formula; space group; system; functional; remark; result
NiPdCoFe; P4mm, tetragonal; Zn-on-Fe substitution (Zn_Fe), 1 in 8; r2SCAN; -; "unit cell dimension a 2.607 Å; lattice parameter c 7.219 Å; ⟨dNN⟩ (dopant site, 12-fold coordination) 2.623 Å; change in average atomic volume 0.681 %"
VW; Pm-3m; neutral B interstitial, 32-atom cell; WC; -; D(E) averaged from about 0.4 eV below to about 0.4 eV above EF 0.803 states/eV per atom
Ca4IrO6; R-3c; Si substituting for O, 1 in 24; HSE06; -; "theoretical widest gap in the density of states around EF 1.202 eV; theoretical energy separation between the highest filled and lowest empty states 0.505 eV; cell spin magnetic moment 2 μB; maximum spin magnetic moment on a single atom 0.543 μB"
Ga4CuY5; P4/mmm, tetragonal; (101) surface plane, 10.2 Å film; PBEsol; -; work function Φ 3.65 eV
PbAtI; Cm, monoclinic; -; r2SCAN; -; theoretical band gap 2.24 eV
IrYGe; Pnma, orthorhombic; -; rev-vdW-DF2; doubtful: it includes the strain energy of another functional's geometry; formation energy -0.88 eV/atom
VMnAl2; F-43m; (110) surface, 4.1 Å film; PBEsol+DMFT; -; "largest long-lived d-shell local moment in the paramagnetic state 3.321 μB; maximum instantaneous local moment of a d shell 3.511 μB"
IrNa2O4; C2/m, monoclinic; (001) surface plane, 5.2 Å film; TASK; -; "D(E) averaged from about 0.2 eV below to about 0.2 eV above EF 0.570 states/eV per atom; spin polarization near the Fermi level 100 %; maximum spin magnetic moment on a single atom 0.486 μB"